DFT results

With r²SCAN, we obtain for NaAlC in P4/nmm, no. 129 a magnetic moment of 0.00 μB/atom.

With r²SCAN, we obtain for Sr12GdBi11Cu12S36 in Pm (remark: the magnetic order is undecided) a magnetic moment of 0.10 μB/atom.

Calculations on TlIn2O4 in Fd-3m, no. 227 with r²SCAN yield a magnetic moment of 0.00 μB/atom.

Calculations on GeS2 (germanium(IV) sulfide) in Ibam, no. 72 with r²SCAN yield a magnetic moment of 0.00 μB/atom.